According to r²SCAN, polar Pca2₁ HfO₂ containing Ba on 3.12% of cation sites together with compensating O-site vacancies on 1.56% of O sites ((111) film, -2% biaxial strain, Hf₃₁BaO₆₃ SQS cell, single domain, axis 1 = long axis, axis 3 ∥ P (fluorite reference)) (remark: not checked against measurements) has a piezoelectric constant d33,f of a clamped film (along its normal) of -3.56 pm/V.
At the r²SCAN+rVV10 level, gallium-doped wurtzite Al₀.₇₅Sc₀.₂₅N (16.7% of cation sites) ((0001) thin film under +1% biaxial strain, one quasirandom Al₂₈Sc₁₂Ga₈N₄₈ supercell, monodomain state) (remark: this method missed its lab check) shows a piezoelectric constant d33,f of a clamped film (along its normal) of 9.77 pm/V.
According to LDA, scandium-doped wurtzite AlN (33.3% of cation sites) ((0001) thin film under +2% biaxial strain, one quasirandom Al₃₂Sc₁₆N₄₈ supercell, monodomain state) (remark: not checked against measurements) has a piezoelectric constant d33,f of a clamped film (along its normal) of 27.80 pm/V.
At the r²SCAN level, scandium-doped wurtzite AlN (16.7% of cation sites) ((0001) thin film under +1% biaxial strain, one quasirandom Al₄₀Sc₈N₄₈ supercell, monodomain state) (remark: not checked against measurements) shows a piezoelectric constant d33,f of a clamped film (along its normal) of 8.45 pm/V.
According to PBEsol, polar orthorhombic (Pca21) HfO2 with Sc on 6.25% of the cation sites and compensating vacancies on 1.56% of the O sites ((001) film at 0% biaxial strain, one quasi-random Hf30Sc2O63 cell, single domain, axis 1 the long one and 3 along the polarization as counted from fluorite) (remark: not checked against measurements) has a piezoelectric constant d33,f of a clamped film (along its normal) of -3.09 pm/V.
According to r²SCAN, polar orthorhombic (Pca21) ZrO2 with Ba on 3.12% of the cation sites and compensating vacancies on 1.56% of the O sites ((111) film at +3% biaxial strain, one quasi-random Zr31BaO63 cell, single domain, axis 1 the long one and 3 along the polarization as counted from fluorite) (remark: not checked against measurements) has a piezoelectric constant d33,f of a clamped film (along its normal) of 0.15 pm/V.
According to r²SCAN+rVV10, polar orthorhombic (space group No. 29) Hf₀.₅Zr₀.₅O₂ with Si on 6.25% of cation sites and uncompensated V_O on 3.12% of the O sublattice (fully relaxed (zero stress), one Hf₁₅Zr₁₅Si₂O₆₂ SQS realization, single ferroelectric domain, Voigt axes 1 ∥ long lattice vector and 3 ∥ P counted from fluorite) (remark: not checked against measurements; the polar phase is strongly distorted; functionals disagree widely) has a piezoelectric constant d33,f of a clamped film (along c) of -4.92 pm/V.
At the PBEsol level, polar orthorhombic (Pca21) Hf0.5Zr0.5O2 with Gd on 6.25% of the cation sites and compensating vacancies on 1.56% of the O sites ((111) film at -3% biaxial strain, one quasi-random Hf15Zr15Gd2O63 cell, single domain, axis 1 the long one and 3 along the polarization as counted from fluorite) (remark: not checked against measurements) shows a piezoelectric constant d33,f of a clamped film (along its normal) of -5.61 pm/V.
According to r²SCAN+rVV10, polar Pca2₁ HfO₂ containing Mg on 3.12% of cation sites together with compensating O-site vacancies on 1.56% of O sites ((111) film, -2% biaxial strain, Hf₃₁MgO₆₃ SQS cell, single domain, axis 1 = long axis, axis 3 ∥ P (fluorite reference)) (remark: not checked against measurements) has a piezoelectric constant d33,f of a clamped film (along its normal) of -2.55 pm/V.
According to PBEsol, polar Pca2₁ ZrO₂ containing Gd on 6.25% of cation sites together with compensating O-site vacancies on 1.56% of O sites ((001) film, -2% biaxial strain, Zr₃₀Gd₂O₆₃ SQS cell, single domain, axis 1 = long axis, axis 3 ∥ P (fluorite reference)) (remark: not checked against measurements; functionals disagree widely) has a piezoelectric constant d33,f of a clamped film (along its normal) of 0.06 pm/V.
At the r²SCAN level, polar orthorhombic (Pca21) Hf0.5Zr0.5O2 with uncompensated vacancies on 1.56% of the O sites ((111) film at 0% biaxial strain, one quasi-random Hf16Zr16O63 cell, single domain, axis 1 the long one and 3 along the polarization as counted from fluorite) (remark: not checked against measurements) shows a piezoelectric constant d33,f of a clamped film (along its normal) of -2.67 pm/V.
According to PBEsol, wurtzite AlN with Y on 16.7% of the cation sites ((0001) film at -2% biaxial strain, one quasi-random Al40Y8N48 cell, single domain) (remark: the same calculation in r2SCAN+rVV10 missed its lab check) has a piezoelectric constant d33,f of a clamped film (along its normal) of 4.72 pm/V.
According to LDA, polar orthorhombic (Pca21) Hf0.5Zr0.5O2 with Zn on 3.12% of the cation sites and compensating vacancies on 1.56% of the O sites ((111) film at -2% biaxial strain, one quasi-random Zr16Hf15ZnO63 cell, single domain, axis 1 the long one and 3 along the polarization as counted from fluorite) (remark: not checked against measurements) has a piezoelectric constant d33,f of a clamped film (along its normal) of -3.15 pm/V.
At the PBEsol level, wurtzite AlN with Ca on 8.33% of the cation sites and Si on 8.33% of the cation sites ((0001) film at -2% biaxial strain, one quasi-random Al40Ca4Si4N48 cell, single domain) (remark: the same calculation in r2SCAN+rVV10 missed its lab check) shows a piezoelectric constant d33,f of a clamped film (along its normal) of 3.36 pm/V.
According to r²SCAN, Y,Ti-codoped polar orthorhombic (Pca2_1) ZrO₂ with Y on 6.25% and Ti on 3.12% of the cation sites and compensating vacancies on 1.56% of the O sites (fully relaxed (zero stress), one Zr₂₉Y₂TiO₆₃ SQS realization, single ferroelectric domain, Voigt axes 1 ∥ long lattice vector and 3 ∥ P counted from fluorite) (remark: not checked against measurements; functionals disagree widely) has a piezoelectric constant d33,f of a clamped film (along c) of -4.39 pm/V.
According to PBEsol, polar orthorhombic (Pca21) HfO₂ (film orientation (101), biaxial strain -1%, domain state: single, tensor axes: 1 = long axis, 3 = P direction from the fluorite reference) (remark: not checked against measurements) has a piezoelectric constant d33,f of a clamped film (along its normal) of -4.07 pm/V.